Simulation summary

formula  space group  case  theory  remark  result
m-HfO2  -  N in an interstitial position next to a Sn dopant on a Hf site, charge 0, at a 3-fold site of O, C1 symmetry, local vibrational mode: the only one, mainly a stretch of O-N  r2SCAN meta-GGA  its lab check passed, but had no case like this  change in harmonic vibrational frequency on ¹⁵N labelling of the ¹⁴N atom of the defect -19.8 cm^-1; Δω_harm (¹⁶O → ¹⁸O at an O site 1.33 Å from the defect N) -32.9 cm^-1
α-GaN  -  H in an interstitial position next to a Fe dopant on a Ga site, charge +1, C3v symmetry, local vibrational mode: the highest of 3, mainly a stretch of N-H  r2SCAN meta-GGA  -  H→D isotope shift of the defect's harmonic vibrational frequency -933.8 cm^-1; harmonic isotopic frequency ratio ω_H/ωD (D substituted for the H atom of the defect) 1.372; Δω_harm (¹⁴N → ¹⁵N at an N site 1.02 Å from the defect H) -6.9 cm^-1
4H-SiC  -  N in an interstitial position next to a P dopant on a Si site, 4H polytype, charge 0, Cs symmetry, local vibrational mode: the highest of 3, an asymmetric C-N-P stretch  r2SCAN meta-GGA  -  change in harmonic vibrational frequency on ¹⁵N labelling of the ¹⁴N atom of the defect -31.7 cm^-1; ¹²C→¹³C isotope shift of the harmonic frequency for one C atom 1.42 Å from the defect's N -11.6 cm^-1
diamond cubic Si  -  N in an interstitial position next to Sn on a lattice site, charge 0, Cs symmetry, local vibrational mode: the highest of 3  r2SCAN meta-GGA  -  change in harmonic vibrational frequency on ¹⁵N labelling of the ¹⁴N atom of the defect -24.1 cm^-1
low quartz (SiO2)  -  H in an interstitial position next to a vacancy on the Si sublattice, charge -3, C1 symmetry, local vibrational mode: the 2nd highest of 3, a bend or wag of H across its bond to O  r2SCAN meta-GGA  may depend on the cell's size and k-points; may lie within the host's longitudinal optical band  Δω_harm (¹⁶O → ¹⁸O at an O site 1.05 Å from the defect H) -2.9 cm^-1
cubic Sc2O3  Ia-3  vacancy on the Sc sublattice next to a N dopant on an O site, charge +2, C1 symmetry, local vibrational mode: the 3rd highest of 3  r2SCAN meta-GGA  its lab check passed, but had no case like this  change in harmonic vibrational frequency on ¹⁵N labelling of the ¹⁴N atom of the defect -4.9 cm^-1
beta-Si3N4  -  Ti dopant on a Si site next to a C dopant on a Si site, charge -2, C1 symmetry, local vibrational mode: the highest of 2 found about its light atoms, mainly a stretch of N-C  r2SCAN meta-GGA  the ground state's spin is unsure; the defect has a further local mode, which wasn't calculated; further local modes may be missing  ¹²C→¹³C isotope shift of the harmonic frequency for the defect's C atom -11.2 cm^-1; Δω_harm (¹⁴N → ¹⁵N at an N site 1.41 Å from the defect C) -24.1 cm^-1